First-principles data

Crystal	Symmetry	Case	Method	Remark	Result
NO on the Al-terminated (110) surface of D0₂₃ ZrAl3	-	-	rev-vdW-DF2	some starts fell apart, so it may be short-lived	smallest bond length between N of the adsorbate and Al of the surface 1.89 angstrom; smallest bond length between N of the adsorbate and Zr of the surface 2.27 angstrom; smallest bond length between O of the adsorbate and Al of the surface 1.89 angstrom; smallest bond length between O of the adsorbate and Zr of the surface 2.22 angstrom; internal N-O bond length of the adsorbate 1.47 angstrom
Ru(0001), with a quarter layer of O in hcp hollows (2×2)	-	C atom (bonded to 3 H and C; 2.8 Å above the adsorbate-free surface's top heavy atom; one of 2 alike) of intact adsorbed Mo(NtBu)2(NMe2)2, coverage 0.57 per nm²	RPBE ΔSCF on r²SCAN+rVV10 geometries	its lab check passed, but had no case like this	C 1s BE (vs. E_F, one-point calibration to experiment) 284.53 eV
S diffusion along the Ru(0001)/N-terminated TiN(111) coincidence interface	-	commensurate 16:13 interface supercell, rotated 13.9°, TiN strained 0.3%/0.3%	r2SCAN meta-GGA	this method missed its lab check; an idealized interface	ΔE_seg (reference: most stable solute site in bulk Ru, negative = segregation favored) -1.88 eV
IGZO	P2/m, monoclinic	defect pair of Si at the Ga position and a Ga-site vacancy, cation-ordered cell, M = 1 μB at charge +1, M = 0 μB at charge 0	HISS + one-dimensional multiphonon theory with HSE06 coupling	one charge is never the lowest (negative U); from an extrapolated curve; such values missed their lab check badly, and real capture can be far faster	direct multiphonon hole capture cross-section at room temperature, charge state 0 4.7e-16 cm²